DFT results

trigonal Y₂S₂Te (P-3m1)
functional: DFT (PBEsol)
ρ: 4.793 g/cm³
mean distance to the closest neighbouring atom: 2.781 Å
a-axis lattice constant: 4.431 Å
lattice parameter c: 7.530 Å
mean distance between the yttrium site and the 4 closest atoms: 2.687 Å

orthorhombic GaAlBP₃ (Imm2)
functional: PBEsol+D3(BJ)
directionally averaged hole effective mass (harmonic mean): 0.281 m_0

K2Li2HfSe4 (C2/m)
functional: HISS
minimum optical phonon frequency ω_min at the Γ point (imaginary modes negative): 69.10 cm-1

tetragonal AgAlTiTe₄ (I-4), fixed AgAlSnTe₄ cell
functional: PBEsol+DMFT
maximum dynamically screened moment of a d shell in the paramagnetic state: 0.000 μ_B
maximum instantaneous local moment of a d shell: 1.541 μ_B